Simulation summary

Compound  Space group  System  Method  Remark  Directionally averaged lattice thermal conductivity κ_L at 300 K [W m⁻¹ K⁻¹]  Lattice contribution to the thermal conductivity normal to the c axis at 300 K [W m⁻¹ K⁻¹]  Mean κ_lat of the monoisotopic crystal at T = 300 K [W m⁻¹ K⁻¹]
trigonal Hf2N2S  P-3m1  under 3 GPa pressure  PBEsol  doubtful  15.23  17.78  15.45